DFT results

Calculations on CaCdAsH [P63mc] (+1.5% uniaxial strain along [11-20]) with B1WC yield a calculated minimum direct energy gap of 1.965 eV, an E_strain of 1.147 meV/atom and a uniaxial stress (tension positive) of 1.302 GPa.